DFT results

When an S atom (bonded to 4 Mo of the surface) of adsorbed atomic S on bare Mo(110) (coverage 0.89 per nm²) is calculated with r2SCAN+rVV10, the shortest bond length S-Mo (to the surface) is 2.39 Å, the longest bond length S-Mo (to the surface) is 2.75 Å and the height above the adsorbate-free surface's top heavy atom is 1.7 Å.